Computed values

When Y3ZrCu4 in #123 is calculated with DFT (r2SCAN), the principal component of the electric field gradient at the zirconium site is 7.43 ×10²¹ V/m², the zirconium electric field gradient (EFG) asymmetry parameter is 0.00, the size of the Zr NMR quadrupolar coupling CQ is 31.6 MHz and the highest NQR transition frequency for Zr is 9.49 MHz. We ran DFT (r2SCAN) on VFeB3 in Cmcm and found that its principal component of the electric field gradient at the vanadium site is 1.56 ×10²¹ V/m², its vanadium electric field gradient (EFG) asymmetry parameter is 0.33, its size of the V NMR quadrupolar coupling CQ is 1.96 MHz, its highest NQR transition frequency for V is 0.415 MHz, its principal component of the electric field gradient at the iron site is -5.35 ×10²¹ V/m² and its iron electric field gradient (EFG) asymmetry parameter is 0.07.